At the PW6B95-D3(BJ)//ωB97X-D3(BJ) level, the gas-phase oxidative addition Mo(CH2CHCHCH2)2 + SiH4 → MoH(CH2CHCHCH2)2(SiH3) (remark: the same calculation in ωB97M-V missed its lab check on transition metals' reaction enthalpies; the bond is only partly broken in the product) shows a reaction enthalpy at 298 K of -150.3 kJ/mol.
According to one-shot HSE06 on r2SCAN+rVV10 orbitals and geometries, a free-standing α-Al2O3(0001) slab (corundum, R-3c) with 7 cation layers (In-doped, 1 In for Al per 78 Å² cell, dopants in the topmost cation plane, bare, 2 × 2 lateral supercell, indexing cell 4.8 × 4.8 × 13.0 Å) (remark: the same calculation in r2SCAN+rVV10 missed its lab check) has a segregation energy from the film's middle (negative if favorable) of -0.679 eV per In.